Compound  Space group  Method  Result
tetragonal MgTi2MnIr2Ga2  P-4m2, No. 115  r2SCAN  G 55.5 GPa; elastic modulus 150 GPa; Poisson's coefficient ν 0.35; ρ_calc 9.86 g/cc; hydrostatic bulk modulus 169 GPa; universal anisotropy index A^U 6.5
HfGeSi  Cmcm  r2SCAN  zz component of the Hf electric-field-gradient tensor in its principal axis system -3.43 ×10²¹ V/m²; Hf quadrupolar asymmetry parameter ηQ 0.36; absolute value of eQV_zz/h at the hafnium nucleus 279 MHz; maximum hafnium nuclear quadrupole resonance (NQR) frequency 59.0 MHz; zz component of the Ge electric-field-gradient tensor in its principal axis system 15.4 ×10²¹ V/m²; Ge quadrupolar asymmetry parameter ηQ 0.41